Computed values

compound	symmetry	system	theory	A(¹³C) principal value (smallest in magnitude) [MHz]	¹³C hyperfine tensor eigenvalue with the second-largest absolute value [MHz]	largest-magnitude principal component of the carbon-13 HFC tensor [MHz]	core spin-polarisation contribution to the ¹³C Fermi contact term [MHz]
C	Fd-3m	vacancy of C, charge -2, spin 1, about C3v symmetry, nucleus: C with 4 C at 1.53 to 1.55 Å, 2.44 Å from the atom with the most spin, mean of 3 alike	HSE06	12.2	12.3	17.6	-1.59
zincblende silicon carbide	-	boron on the silicon site, 3C polytype, charge 0, spin 1/2, about C3v symmetry, nucleus: C with 4 Si at 1.89 to 1.90 Å, 2.96 Å from the atom with the most spin, mean of 3 alike	HSE06	9.24	9.45	23.8	-5.04